Calculated properties

compound & system & method & remark & result \\
\hline
(0001) surface of β-Si$_{3}$N$_{4}$ covered with NH$_{2}$ (6.0 nm⁻²) and NH (6.0 nm⁻²) & reaction N-H* + Ti(C5Me5)(OMe)3 → N-Ti(C5Me5)(OMe)2* + MeOH (first ligand exchange), slab area 1.50 nm² per cell & rev-vdW-DF2//r²SCAN+rVV10 & not checked against measurements & adsorption energy before reaction (negative if bound) -0.81 eV; reaction energy (from the separated reactants to the separated products) 0.24 eV; reaction energy (from the separated reactants to the adsorbed products, before desorption) -0.22 eV; desorption energy of the gaseous product 0.46 eV \\
otherwise H-saturated 3C-SiC(001)-2×1 slab & reaction C3H8(g) → CH(CH3)2* + H* (dissociative adsorption) at the two atoms of one dimer (bare Si and bare Si), periodic surface cell, 1.52 nm² & rev-vdW-DF2//r²SCAN+rVV10 & not checked against measurements & adsorption energy before reaction (negative if bound) -0.35 eV; reaction energy (from the separated reactants to the product) -2.38 eV \\
(101)-oriented alpha-cristobalite SiO$_{2}$ with a silanol number of 4.9 OH/nm2 (all single silanols) & reaction Si-O-H* + Sn(NMe2)4 → Si-O-Sn(NMe2)3* + HNMe2 (next cycle's ligand exchange; following O-H* + SiCl4 → O-SiCl3* + HCl and then O-SiCl3* + H2O → O-SiCl2(OH)* + HCl and then O-SiCl2(OH)* + H2O → O-SiCl(OH)2* + HCl and then O-SiCl(OH)2* + H2O → O-Si(OH)3* + HCl; the grafted Si is bonded to one O of the surface), slab area 1.63 nm² per cell & rev-vdW-DF2//r²SCAN+rVV10 & not checked against measurements & adsorption energy before reaction (negative if bound) -1.45 eV; reaction energy (from the separated reactants to the separated products) -1.16 eV; reaction energy (from the separated reactants to the separated products, at the best site found) -1.43 eV; reaction energy (from the separated reactants to the adsorbed products, before desorption) -1.91 eV; desorption energy of the gaseous product 0.76 eV \\
otherwise Cl-covered Ge(001)-2×1 & reaction SnH4(g) → SnH3* + H* (dissociative adsorption) at the two atoms of one dimer (bare Ge and bare Ge), 2.56 nm² cell & r²SCAN+rVV10 & not checked against measurements & adsorption energy before reaction (negative if bound) -0.92 eV; reaction energy (from the separated reactants to the product) -2.15 eV \\